r2SCAN gives TlSe-type thallium indium disulfide a crystal density of 6.09 g/cc, an energy above the lowest-energy combination of other phases of 18 meV/atom and a cohesive energy Ec of 3.28 eV atom⁻¹.